| crystal | system | theory | remark | result |
|---|---|---|---|---|
| ferroelectric orthorhombic HfO$_{2}$ | Si$_{Hf}$–C$_{O}$ complex, charge +2, at a 4-fold site of O, C1 symmetry, local vibrational mode: the highest of 3, shared by the defect's C and Si | r²SCAN | its lab check passed, but had no case like this; the structure may be metastable in r2SCAN | change in harmonic wavenumber when the defect's carbon-12 atom is replaced by carbon-13 -20.2 cm-1; Δω$_{harm}$ (²⁸Si→³⁰Si at defect Si) -5.6 cm-1 |
| alpha-GaN | N$_{i}$–Sc$_{Ga}$ complex, charge -1, C1 symmetry, local vibrational mode: the 5th highest of 5, in a phonon gap | r²SCAN | its lab check passed, but had no case like this; the structure may be metastable in r2SCAN | Δω$_{harm}$ (¹⁴N → ¹⁵N at the defect N) -3.7 cm-1; Δω$_{harm}$ (¹⁴N → ¹⁵N, one N at 1.45 Å from the defect N) -5.2 cm-1 |